* gas-phase reaction SiCl3(CH2CH2CH3) + SiH3OSiOSiH3 → SiCl(OSiH3)2(SiCl2(CH2CH2CH3)), second reactant: a molecular model of a twofold Si, which is a silylene; surface modeled: silica: transition-state theory with Eckart tunneling on PW6B95-D3(BJ)//ωB97X-D3(BJ) (remark: not checked against measurements) common logarithm of the high-pressure limiting rate coefficient in cm³ molecule⁻¹ s⁻¹ at 100 °C -22.2, common logarithm of the high-pressure limiting rate coefficient in cm³ molecule⁻¹ s⁻¹ at 200 °C -20.9, common logarithm of the high-pressure limiting rate coefficient in cm³ molecule⁻¹ s⁻¹ at 300 °C -20.0, common logarithm of the high-pressure limiting rate coefficient in cm³ molecule⁻¹ s⁻¹ at 400 °C -19.4
* the gas-phase reaction FeCpH(CO)2 → FeCpH(CO) + CO: ωB97M-V//PBE0-D3(BJ) (remark: this method missed its lab check; unsure, as CCSD(T) disagrees) BDE at 298 K 148.1 kJ/mol, Gibbs free energy change of the reaction at 298 K and 1 bar 94 kJ/mol, Gibbs free energy change of the reaction at 500 K and 1 bar 56 kJ/mol, Gibbs free energy change of the reaction at 700 K and 1 bar 19 kJ/mol
* isolated N⁰–Y⁰ atom pair, lowest-energy electronic solution found, head-on encounter, energy as ECM: scalar-relativistic MP2 (remark: not checked against measurements) closest-approach distance at 1000 eV 0.4136 Å, closest-approach distance at 3000 eV 0.266 Å
* Cl_O defect in amorphous InGaZnO4 with a low mass density of 5.53 g cm⁻³, at an O site originally bonded to Zn at 2.07 Å, In at 2.09 Å, In at 2.15 Å, Zn at 2.17 Å, Fermi level at the conduction band minimum, against ½Cl2 and ½O2: r2SCAN meta-GGA (remark: a learned potential made the glass; not checked against measurements; one site in one model; in a larger cell the conduction band may take its electrons) E_form, charge state -1 2.59 eV